Simulation summary

In2Ga2AlAs5 (Imm2) by DFT (PBEsol) → polycrystalline transverse sound velocity 2.589 km s⁻¹, θD from elastic constants 294.3 K